DFT results

pyrite-type CoPS by GGA-PBEsol -> energy of formation -0.71 eV per atom
Rh$_{5}$Pd in P4/mmm, #123 by GGA-PBEsol -> energy of formation 0.03 eV per atom
VReS3Se in P3m1, no. 156 by RPA@r²SCAN -> energy of formation -0.67 eV per atom
CuPdP in F$\bar{4}$3m, #216 by MACE-MPA-0 (machine-learned potential) -> energy of formation -0.21 eV per atom